[r²SCAN] amorphous Ga0.6Si0.4O1.7 on GaN (remark: a learned potential made the glass): volumetric mass density of the gate dielectric = 3.469 g/cm^3, high-frequency dielectric constant of the insulator = 2.606
[r²SCAN+rVV10 with HSE06 band edges] ZrSeS on PdSe2 (remark: this method failed a lab check: barrier for holes): valence band offset Ev(bottom layer) − Ev(top layer) = 0.204 eV
[r²SCAN+rVV10 with HSE06 band edges] film of CuSbS₂(001) (Pnma) on ZrO₂(101) (P4₂/nmc): valence band offset Ev(film) − Ev(substrate) = 2.82 eV, conduction band offset Ec(film) − Ec(substrate) = -1.23 eV
[r²SCAN with HSE06 band edges] HfRu/InGaP₂(110) contact (remark: this method failed its lab check): Schottky barrier Φn = 0.67 eV, Schottky barrier Φp = 1.06 eV
[r²SCAN+rVV10] P6/mmm NbAu2(11-20) on Fm-3m Co2MnSi(110): work of separation W_sep = 3.99 J/m², shortest nearest-neighbor distance across the interface = 2.62 Å, contact potential difference = 0.40 eV
[a dielectric-dependent hybrid with spin–orbit coupling] PbTiO₃/Ba₀.₅Sr₀.₅TiO₃ interface on NdGaO₃(001): valence band offset Ev(first layer) − Ev(second layer) = 0.994 eV, theoretical Eg(first layer) = 2.313 eV, theoretical Eg(second layer) = 3.298 eV
[r²SCAN+rVV10 with HSE06 band edges] Fd-3m ScNi2(110) on P21/c La2SiO5(100) (remark: this method failed a lab check: a barrier's change between two metals on one substrate): Schottky barrier Φn = 2.03 eV, Schottky barrier Φp = 4.21 eV
[r²SCAN+rVV10 with HSE06 band edges] PtIn₂(110) (Fm3̄m)/HfO₂(100) (P4₂/nmc) contact (remark: this method failed a lab check: a barrier's change between two metals on one substrate): Schottky barrier Φn = 2.92 eV, Schottky barrier Φp = 3.38 eV
[r²SCAN+rVV10] TaO₂(100) (P4₂/mnm)/Dy₂O₃(110) (Ia3̄) (remark: this method failed a lab check: work of separation): work of separation W_sep = 1.32 J/m²
[r²SCAN] Re₂P/β-Ga₂O₃(100) contact: γ_int = 2.23 J/m²
[r²SCAN+rVV10] BL CuC₂NH₂Br: ideal work of separation = 0.275 J/m², shear-mode force constant per unit area = 13.5 GPa/nm, vdW gap between facing atomic planes = 1.976 Å
[r²SCAN+rVV10] Nb₃Ge(100) (Pm3̄n)/ZnP₂(001) (P4₃2₁2): shortest nearest-neighbor distance across the interface = 2.50 Å, interfacial dipole shift = -0.14 eV
[r²SCAN+rVV10] In(101)–LaScO₃(100) interface (remark: this method failed a lab check: a work of adhesion's change between two substrates): work of separation W_sep = 0.83 J/m², work of adhesion (capped at twice the metal surface energy) = 0.83 J/m², equilibrium contact angle = 52 °
[r²SCAN+rVV10 with HSE06 band edges] TaGe₂(101̄0) (P6₂22)/BaTiO₃(010) (Amm2) contact (remark: this method failed a lab check: a barrier's change between two metals on one substrate): Schottky barrier Φn = 0.16 eV, Schottky barrier Φp = 3.36 eV
[r²SCAN+rVV10] VNi₃(001) (I4/mmm)/RuSb₂(101) (Pnnm): shortest nearest-neighbor distance across the interface = 2.42 Å, interfacial dipole shift = 0.16 eV
[r²SCAN] Hf₄CuSi₄/BP(001) contact: γ_int = 1.54 J/m²
[r²SCAN] LaGe/Si(110) contact: γ_int = 0.41 J/m²
[r²SCAN with HSE06 band edges] Zr₂Ag/β-Ga₂O₃(100) contact (remark: this method failed its lab check): Schottky barrier Φn = -0.11 eV, Schottky barrier Φp = 4.30 eV
[r²SCAN+rVV10] WN(101̄0) (P6̄m2)/LaOF(001) (P4/nmm) (remark: this method failed a lab check: work of separation): work of separation W_sep = 1.00 J/m²
[r²SCAN+rVV10] Ti₃Al(0001) (P6₃/mmc)/Mo(110) (Im3̄m): work of separation W_sep = 5.40 J/m², shortest nearest-neighbor distance across the interface = 2.61 Å, contact potential difference = -0.31 eV
[r²SCAN+rVV10] VH₂(110) (Fm3̄m)/MoO₃(100) (Pnma): shortest nearest-neighbor distance across the interface = 1.61 Å, interfacial dipole shift = -2.65 eV
[HSE06 with spin–orbit coupling] Hg₀.₀₆₂₅Zn₀.₆₂₅Cd₀.₃₁₂₅S/Zn₀.₇₅Cd₀.₂₅Se₀.₉₃₇₅Te₀.₀₆₂₅ interface on ZnSe(001): conduction band offset Ec(second layer) − Ec(first layer) = 0.118 eV, valence band offset Ev(first layer) − Ev(second layer) = -0.739 eV, theoretical Eg(first layer) = 2.459 eV, theoretical Eg(second layer) = 1.837 eV
[r²SCAN+rVV10 with dielectric-dependent hybrid r²SCAN band edges] film of CuInS₂(103) (I4̄2d) on CuGaSe₂(103) (I4̄2d), lattice match 3 (remark: not checked against measurements): valence band offset Ev(film) − Ev(substrate) = -0.18 eV, conduction band offset Ec(film) − Ec(substrate) = -0.34 eV
[r²SCAN+rVV10 with HSE06 band edges] RuAl(110)–LiF(001) interface: Schottky barrier Φn = 6.34 eV
[r²SCAN+rVV10] monolayer SnO on VTe2: rigid work of separation = 0.226 J/m², interface distance d = 3.794 Å, WF of the contact = 4.818 eV, vacuum-level shift ΔE_vac upon sheet adsorption = -0.136 eV
[r²SCAN+rVV10 with HSE06 band edges] film of SnO₂(110) (P4₂/mnm) on Cu₂CdSnTe₄(101) (I4̄2m): valence band offset Ev(film) − Ev(substrate) = -2.95 eV, conduction band offset Ec(film) − Ec(substrate) = -0.61 eV
[r²SCAN+rVV10] Fm-3m NiSi2(111) on P63/mmc Cr2AlC(0001): work of separation W_sep = 4.10 J/m², shortest nearest-neighbor distance across the interface = 2.27 Å, contact potential difference = -0.17 eV
[r²SCAN with HSE06 band edges] crystalline TaWN2 on amorphous HfSiO4 with 7 O/nm² between them (remark: a learned potential made the glass; doubtful): Schottky barrier Φp = 3.191 eV
[r²SCAN+rVV10] PbO(100) (Pbcm)/KAuO₂(011) (Pmmm): work of separation W_sep = 0.35 J/m², shortest nearest-neighbor distance across the interface = 3.07 Å, interfacial dipole shift = 0.23 eV
[r²SCAN+rVV10] Co₂Si(101) (Pnma)/Zn₂SiO₄(213̄1) (R3̄) (remark: this method failed a lab check: work of separation): work of separation W_sep = 1.82 J/m²
[r²SCAN+rVV10] C2 Ni5Ge3(100) on F-43m GaN(100) (remark: this method failed a lab check: work of separation): work of separation W_sep = 3.85 J/m²
[r²SCAN] HfAl₃/GaP(001) contact: γ_int = 0.82 J/m²